Computed values

formula  symmetry  method  remark  result
Bi2MgAlO6  P21/c  DFT-r2SCAN  -  spontaneous magnetization 0.060 T; P(EF) -13 %
orthorhombic Np(PO4)F2  Pmmn  r²SCAN+rVV10  -  2p orbital population per O atom (occupied states) 4.8; oxygen 2p band centre (filled states only, valence band top at zero) -3.77 eV; 2p orbital population per F atom (occupied states) 5.3; fluorine 2p band centre (filled states only, valence band top at zero) -4.16 eV
tetragonal Ba2ScZn3Sn4  P-4m2  DFT-r2SCAN  -  5s orbital population per Sn atom (occupied states) 1.7; EF-referenced center of mass of the occupied Sn 5s partial DOS -7.48 eV; 5p orbital population per Sn atom (occupied states) 3.7; EF-referenced center of mass of the occupied Sn 5p partial DOS -2.51 eV
Fe3B2  Immm  DFT-r2SCAN  metallic, and in good metals electrons carry most of the heat  bulk modulus divided by modulus of rigidity 1.82; longitudinal sound velocity 7.36 km s⁻¹; shear wave velocity 4.15 km s⁻¹; average sound velocity 4.62 km s⁻¹; Debye temp. 662 K; glass limit of κ_lat 2.0 W m-1 K-1